Calculated properties

With PET-OMat-S (machine-learned potential), we obtain for BaSrMgReO6 (#216) (+0.75% uniaxial strain along [001]) an energy relative to the unstrained cell of 0.346 meV/atom and a uniaxial stress, positive in tension of 1.082 GPa.
With GGA-PBEsol, we obtain for nitratine (NaNO3) (R-3c) (+1.5% biaxial strain in the (0001) plane, other dimensions held) an energy relative to the unstrained cell of 0.747 meV/atom and a mean in-plane stress, positive in tension of 1.175 GPa.
With SevenNet-0 (machine-learned potential), we obtain for Sn2GeSi4 (#160) (+1% biaxial strain in the (0001) plane, other dimensions held) an energy relative to the unstrained cell of 1.920 meV/atom and a mean in-plane stress, positive in tension of 1.230 GPa.
With EAM (force field), we obtain for L12 Pt3Al (+1.5% uniaxial strain along [110]) an energy relative to the unstrained cell of 1.750 meV/atom and a uniaxial stress, positive in tension of 2.409 GPa.
With PET-OMat-S (machine-learned potential), we obtain for TaNbC (P-3m1) (+1.5% biaxial strain in the (11-20) plane, other dimensions held) an energy relative to the unstrained cell of 10.45 meV/atom and a mean in-plane stress, positive in tension of 7.514 GPa.
Calculations on Pb2HfNbO6 (#123) (+4.5% shear strain between [110] and [001]) with CHGNet 0.3.0 (machine-learned potential) yield an energy relative to the unstrained cell of 2.701 meV/atom and a shear stress of 1.543 GPa.
With EAM (force field), we obtain for AgAl (#59) (+2.4% biaxial strain in the (010) plane) (remark: doubtful: it relaxed to a cell whose proportions differ from the given one's by over 8%) an energy relative to the unstrained cell of 5.044 meV/atom and a mean in-plane stress, positive in tension of 1.821 GPa.
Calculations on rutile NiF2 (#136) (+1.2% biaxial strain in the (001) plane) with PET-OMat-S (machine-learned potential) yield an energy relative to the unstrained cell of 1.742 meV/atom and a mean in-plane stress, positive in tension of 1.991 GPa.
Calculations on CoNiSi4 (P4/mmm) (-1.5% uniaxial strain along [100]) with GFN1-xTB (tight binding) yield an energy relative to the unstrained cell of 1.200 meV/atom and a uniaxial stress, positive in tension of -1.673 GPa.
Calculations on ordered LiTa0.5Nb0.5O3 (#5) (+0.5% uniaxial strain along [010]) with MACE-MPA-0 (machine-learned potential) yield an energy relative to the unstrained cell of 0.158 meV/atom and a uniaxial stress, positive in tension of 0.773 GPa.
With PBE+D3(BJ), we obtain for ordered InTe0.25Se0.375S0.375 (#6) (+1% biaxial strain in the (001) plane) an energy relative to the unstrained cell of 1.046 meV/atom and a mean in-plane stress, positive in tension of 0.725 GPa.
With SevenNet-l3i5 (machine-learned potential), we obtain for ordered Ga1.5Al0.5O3 (#146) (+1.2% uniaxial strain along [11-20]) an energy relative to the unstrained cell of 1.202 meV/atom and a uniaxial stress, positive in tension of 3.289 GPa.